Simulation summary

transition-state theory on r2SCAN+rVV10 predicts that the reaction Ti(NMe2)4 → Ti(NMe2)3* + NMe2* (Ti(NMe2)4 = tetrakis(dimethylamido)titanium) on clean Ru(0001) (1.01 nm² surface unit cell, gas-phase pressure of 10 Pa) (remark: this method missed its lab check on sticking probabilities; crowded by its periodic images; the product can fall back, so it assumes a further step that takes 1 s; with estimated vibrations) has a log10 of the net rate per site in s⁻¹ at 150 °C, ignoring competing reactions of -4.2, a log10 of the net rate per site in s⁻¹ at 250 °C, ignoring competing reactions of -3.5, a log10 of the net rate per site in s⁻¹ at 350 °C, ignoring competing reactions of -3.0 and a log10 of the net rate per site in s⁻¹ at 450 °C, ignoring competing reactions of -2.6.